Computed values

1. gaseous Ga(O2CH)2, name: bis(formato)gallium: ωB97M-V//ωB97X-D3(BJ) Ga 4s character of the vertically ionized orbital 40 %, O 2p character of the vertically ionized orbital 25 %, Ga 4p character of the vertically ionized orbital 25 %, fraction of the vertically ionized orbital outside the occupied free-atom shells 5 %, hole-orbital RMS radius (vertical ionisation) 1.8 Å
2. gaseous GaF2, name: gallium difluoride: ωB97M-V//ωB97X-D3(BJ) Ga 4s character of the vertically ionized orbital 54 %, F 2p character of the vertically ionized orbital 26 %, Ga 4p character of the vertically ionized orbital 14 %, fraction of the vertically ionized orbital outside the occupied free-atom shells 6 %, hole-orbital RMS radius (vertical ionisation) 1.6 Å
3. gaseous Ga(OH)2, name: dihydroxogallium: ωB97M-V//ωB97X-D3(BJ) Ga 4s character of the vertically ionized orbital 43 %, O 2p character of the vertically ionized orbital 32 %, Ga 4p character of the vertically ionized orbital 16 %, fraction of the vertically ionized orbital outside the occupied free-atom shells 7 %, hole-orbital RMS radius (vertical ionisation) 1.7 Å